{"formula": "tetragonal BaO₃Ti", "case": "(100) in-plane biaxial strain of +1.5%", "xc": "DFT (PBEsol)", "energy relative to the unstrained structure [meV atom⁻¹]": 3.980, "average in-plane normal stress (+ tensile, − compressive) [GPa]": 3.215}
{"formula": "ordered Sn₀.₅Ge₀.₅Te", "sg": "Cm", "case": "under +1.2% shear between [001] and [010]", "xc": "DFT (PBEsol)", "energy relative to the unstrained structure [meV atom⁻¹]": 0.484, "shear stress σ_s [GPa]": 0.451}